DFT results

formula, case, method, remark, "nearest-neighbour Mg–O distance, charge state +3 [Å]", off-center displacement of Mg (charge state +3) [Å], "nearest-neighbour Mg–O distance, charge state +2 [Å]", off-center displacement of Mg (charge state +2) [Å], "nearest-neighbour Mg–O distance, charge state +1 [Å]", off-center displacement of Mg (charge state +1) [Å]
zircon (ZrSiO₄), Mg at the Si position, r²SCAN, this charge state isn't settled, 1.84, 1.97, 1.83, 1.78, 1.83, 1.56